With r2SCAN+rVV10, we obtain for one Ne atom in SnO2 (amorphous) (at one cell's lowest site, centred 2.35 Å from the nearest atom of the undisturbed glass, closest contact Ne to O 2.45 Å, at rest) (remark: a learned potential made the glass) a Bader effective charge of neon of -0.05 e, a largest shift in position of a host atom of 0.10 Å and a ΔE_strain of the amorphous host of 0.08 eV.